First-principles data

| Formula | Space group | System | Functional | Local magnetic moment on Cr in the transition state [Bohr magnetons] |
|---|---|---|---|---|
| W2C | P-31m | Cr migration by the interstitial mechanism | RPBE on r2SCAN geometries | 0 |
| MoC | P-6m2 | Cr migration by the vacancy mechanism, on Mo's site, paired with a vacancy of Mo | RPBE on r2SCAN geometries | 0.34 |